Calculated properties

r²SCAN+rVV10 gives a Mg2TeO5(001) slab (Cmcm) a γ_surf of 0.98 J/m².

r²SCAN predicts that the (11-1) face of K2(NO2)(NO3) (P1) has a γ_surf of 0.13 J/m².

GGA-PBEsol gives a Pd2B(010) slab (Pnnm) a γ_surf of 1.86 J/m².

r²SCAN predicts that a Lu17Al6WO36(1-10) slab (P1) has a γ_surf of 1.47 J/m².

r²SCAN+U+rVV10 predicts that the (11-2) surface of TaMoO5 (C2/c) has a γ_surf of 0.88 J/m².

r²SCAN predicts that a Cu7Sb(100) slab (P2_1/m) has a γ_surf of 0.40 J/m².

r²SCAN predicts that a BiMgO3(01-12) slab (R3) (remark: may be polar) has a γ_surf of 0.65 J/m².

r²SCAN+rVV10 gives a gamma-WO3(10-2) slab a γ_surf of 0.87 J/m².